Calculated properties

Task: estimate the rev-vdW-DF2 result for a neighbouring pair of C_S substitutions in the same S sublayer of a free-standing 2H-WS2 monolayer (remark: not checked against measurements).
Answer: binding energy (positive if they attract) (between neutral defects) 0.05 eV

Q: What does rev-vdW-DF2 give for Zr substituting for Mo next to O substituting for S in free-standing single-layer 2H-MoS2 (remark: not checked against measurements)?
A: The binding energy (positive if they attract) (between neutral defects) is 0.60 eV.